At the r2SCAN level, the (111) face of L12 MnPt3 (4.5 Å film) shows a calculated E_gap of 0.00 eV.
According to HSE06, a (11-20) film of InBP2 (about 7 Å thick (on the ordered crystal's own axes), with Sb for the outermost P) has a calculated E_gap of 0.97 eV.